Task: estimate the AM05 result for Ta2V3Mn (space group R-3m).
Answer: density of electronic states g(E) within roughly 0.2 eV on either side of the Fermi level 0.467 states/eV per atom

Task: estimate the r²SCAN+SOC result for 1T-SiTe2 (space group P-3m1) (remark: doubtful).
Answer: density of electronic states g(E) within roughly 0.2 eV on either side of the Fermi level 0.378 states/eV per atom and average Fermi velocity 4.743 10⁵ m/s